[SevenNet-l3i5 (machine-learned potential)] Ga3Al2P3Sb2 (space group Cm), neutral Cu interstitial, 30-atom cell, from the pure elements: formation energy = 1.06 eV
[r2SCAN+rVV10] Bi2MgSrCs2 (space group P-4m2, #115), Cu_i⁰ center, 24-atom cell, from the pure elements: formation energy = 1.82 eV
[r2SCAN] RbBrCl2 (space group P63/mmc), neutral Br vacancy, 32-atom cell, from the pure elements: formation energy = 1.67 eV
[MACE-MPA-0 (machine-learned potential)] Nb5Ta3P8 (space group Cm, #8), Vac_P⁰ center (site 4 of 8), 32-atom cell, from the pure elements: formation energy = 3.32 eV
[r2SCAN] Al2Rh2Ca (space group P4/nmm, #129), Vac_Al⁰ center (5-fold site), 30-atom cell, from the pure elements: formation energy = 3.14 eV
[r2SCAN+rVV10+SOC] Zr2CuAs4 (space group P-4m2), neutral Zr-on-Cu antisite, 28-atom cell, from the pure elements (remark: doubtful: it includes the strain energy of another functional's geometry): formation energy = 0.51 eV
[LAK] ZnAs2 (space group I4122), neutral As vacancy, 24-atom cell, As-rich (remark: doubtful: it includes the strain energy of another functional's geometry): formation energy = 1.62 eV
[PBEsol] Al2W3Zr3C4 (space group P-3m1, #164), Vac_Al⁰ center, 48-atom cell, from the pure elements: formation energy = 2.98 eV
[HSE06] AuNi4Hf (space group F-43m, #216), Au_Ni⁰ center, 24-atom cell, from the pure elements (remark: doubtful: it includes the strain energy of another functional's geometry): formation energy = 0.63 eV
[PBEsol] Ga3CoSc (space group Pm-3m, #221), Vac_Ga⁰ center (14-fold site), 30-atom cell, from the pure elements: formation energy = 0.90 eV
[rVV10] HfPt9Sn2 (space group P4/mmm), neutral Pt vacancy (site 3 of 4), 24-atom cell, from the pure elements (remark: doubtful: it includes the strain energy of another functional's geometry): formation energy = 0.45 eV
[optB88-vdW] Sc8As3Te4S (space group R-3m, #166), Vac_As⁰ center, 32-atom cell, from the pure elements (remark: doubtful: it includes the strain energy of another functional's geometry): formation energy = 4.07 eV
[r2SCAN] AlPdIrZr (space group F-43m, #216), Vac_Al⁰ center, 32-atom cell, from the pure elements: formation energy = 2.54 eV
[r2SCAN] WTa5C6 (space group C2/m, #12), Vac_Ta⁰ center (site 3 of 3), 36-atom cell, from the pure elements (remark: doubtful): formation energy = 3.03 eV
[PBEsol] Zn2Pd2SrBa (space group P-3m1, #164), Vac_Pd⁰ center, 24-atom cell, from the pure elements: formation energy = 1.42 eV
[PBEsol] In2Na2GeSe6 (space group Cc, #9), Vac_Se⁰ center (site 2 of 6), 44-atom cell, from the pure elements: formation energy = 1.05 eV
[HSE06] SnPb3SSe3 (space group Amm2, #38), Vac_Se⁰ center (next to 4 Pb and 2 Sn), 32-atom cell, from the pure elements (remark: doubtful: it includes the strain energy of another functional's geometry): formation energy = 2.18 eV
[r2SCAN] MoIrCo3Ni3 (space group P-4m2), neutral Ir-on-Ni antisite (next to 4 Co, 4 Ir and 4 Ni), 32-atom cell, from the pure elements: formation energy = -0.08 eV
[PET-MAD-S 1.6 (machine-learned potential)] GeSiC3 (space group Cm, #8), Vac_Ge⁰ center (site 2 of 2), 50-atom cell, from the pure elements: formation energy = -0.80 eV
[rVV10] As2Te5 (space group C2/m, #12), As_Te⁰ center (2-fold site), 35-atom cell, Te-rich: formation energy = 0.19 eV
[r2SCAN] potassium tetrafluoropalladate(II) (K2PdF4) (space group P4/mmm, #123), Vac_Pd⁰ center, 28-atom cell, from the pure elements: formation energy = 4.36 eV
[r2SCAN] IrScBa2O6 (space group Fm-3m, #225), Sc_i⁰ center, 30-atom cell, from the pure elements: formation energy = -1.88 eV
[r2SCAN] PdCu4In (space group F-43m), neutral Pd-on-In antisite, 24-atom cell, from the pure elements: formation energy = 0.31 eV
[HSE06] V5Al2C3 (space group R-3m), neutral Al vacancy, 40-atom cell, from the pure elements (remark: doubtful: it includes the strain energy of another functional's geometry): formation energy = 3.20 eV
[HSE06] La4Ca2As3N2 (space group I4/mmm, #139), La_Ca⁰ center, 33-atom cell, from the pure elements (remark: doubtful: it includes the strain energy of another functional's geometry): formation energy = -0.55 eV
[PBEsol] Cd5Zn3S6Te2 (space group R3m), neutral S vacancy (site 5 of 6), 48-atom cell, from the pure elements: formation energy = 2.45 eV
[r2SCAN+D3(BJ)] LaGeI (space group P-3m1, #164), Vac_Ge⁰ center, 24-atom cell, from the pure elements (remark: doubtful): formation energy = 0.56 eV
[optB88-vdW] TaPdCu4 (space group F-43m), neutral Pd-on-Ta antisite, 24-atom cell, from the pure elements (remark: doubtful: it includes the strain energy of another functional's geometry): formation energy = -0.01 eV
[PBEsol] WSn3Cd3O12 (space group R3, #146), O_i⁰ center, 38-atom cell, from the pure elements: formation energy = 0.99 eV
[PBEsol] Zr6NO2 (space group Pnnm), neutral N interstitial, 36-atom cell, from the pure elements: formation energy = -3.20 eV
[SOGGA] NiRhBa2 (space group R3m, #160), Ni_Rh⁰ center, 28-atom cell, from the pure elements (remark: doubtful: it includes the strain energy of another functional's geometry): formation energy = 0.48 eV
[r2SCAN] Zn6Ag6Sr (space group C2/m, #12), Ag_i⁰ center, 26-atom cell, from the pure elements: formation energy = 1.86 eV